Calculated properties

compound & symmetry & system & method & remark & transition level above valence band (+3/+2) [eV] & transition level below conduction band (+3/+2) [eV] & transition level above valence band (+2/+1) [eV] & transition level below conduction band (+2/+1) [eV] \\
\hline
Ca2O8Ti3 & C2/m & Ti antisite on the Ca site (TiCa) & HSE & further charges may be stable & 0.88 & 3.53 & 3.77 & 0.65 \\